- Li2WBr6 (R-3): r²SCAN+U+rVV10 electron density of states mass 0.99 m_e, effective density of conduction states at 300 K 2.5e+19 per cm³, distance to the next conduction band of its spin 2.58 eV, distance to the conduction bottom of the other spin 1.18 eV, hole mass 2.1 m_e, hole density of states mass 3.8 m_e
- chromium orthoniobate (#13): r²SCAN+U electron density of states mass 1.7 m_e, effective density of conduction states at 300 K 5.6e+19 per cm³, distance to the next conduction band of its spin 0.07 eV, hole mass 5.4 m_e, hole density of states mass 4.8 m_e, effective density of valence states at 300 K 2.6e+20 per cm³